With DFT (r2SCAN), we obtain for Ni₂CoSc₆ in Immm a ΔH_f of -0.26 eV/atom.

With DFT (r2SCAN), we obtain for PtRhSbO6 in P-31c a Pugh's ductility index (B/G) of 2.02, a longitudinal sound velocity v_L of 6.33 km s⁻¹, a sound velocity v_T (shear mode) of 3.46 km s⁻¹, an average sound velocity of 3.86 km s⁻¹, a Debye temperature (Θ_D) of 517 K and a κ_L,min of 1.5 W/(m K).

With r2SCAN+rVV10 shifted to the HSE06 gap, we obtain for CsRb2Ge2Br7 in C2/m a long-wavelength index of refraction of 2.23, an electronic part of the relative permittivity (ε_el) of 4.97, a real part of the complex refractive index at 589 nm of 2.44, a birefringence Δn at long wavelengths of 0.204, a birefringence value (Δn) at λ = 589 nm of 0.272 and a direct optical absorption onset E_onset at 1 μm⁻¹ of 1.61 eV.

Calculations on AlAgY in Pnma with DFT (r2SCAN) yield an ε_2 at 0.5 eV excluding the intraband (Drude) term of 44, an ε_2 at 0.75 eV excluding the intraband (Drude) term of 46, an ε_2 at 1 eV excluding the intraband (Drude) term of 37, an ε_2 at 1.25 eV excluding the intraband (Drude) term of 29, an ε_2 at 1.5 eV excluding the intraband (Drude) term of 20 and an ε_2 at 2 eV excluding the intraband (Drude) term of 11.

Calculations on Mo₃Nb₄Ti in Pmmm with DFT (r2SCAN) yield a Bader partial charge averaged over Ti sites of 0.91 e, a Bader partial charge averaged over Nb sites of 0.30 e and a Bader partial charge averaged over Mo sites of -0.71 e.

With DFT (r2SCAN), we obtain for CmZrO4 in R-3m a Cm 6d electron count per atom (filled states) of 1.3, a centroid of the occupied Cm 6d PDOS (VBM set to zero) of -3.64 eV, a Cm 5f electron count per atom (filled states) of 6.8, a centroid of the occupied Cm 5f PDOS (VBM set to zero) of -1.77 eV, an occupation n_4d per Zr atom of 1.7 and a mean energy of the filled zirconium 4d states measured from the valence band edge of -3.52 eV.

Calculations on V₃Nb₂As₂ in C2/m with DFT (r2SCAN) yield an elastic constant C46 of 12.9 GPa.

With DFT (r2SCAN), we obtain for PtLu₃ in Pnma a Fermi-level density of states of 0.95 per eV per atom.